First-principles data

NCCN(a) → 2 CN(a) over Mo(321) | rev-vdW-DF2 (remark: this method missed its lab check) | forward activation barrier from the adsorbed reactant: 0.02 eV
the reaction C2* → 2 C* on Ru(0001) | rev-vdW-DF2 (remark: this method missed its lab check) | forward activation barrier from the adsorbed reactant: 1.15 eV
CH2CHCCHCHCHC(a) → CHCHCCHCHCHC(a) + H(a) on the Rh(111) facet | rev-vdW-DF2 (remark: this method missed its lab check) | forward activation barrier from the adsorbed reactant: 0.43 eV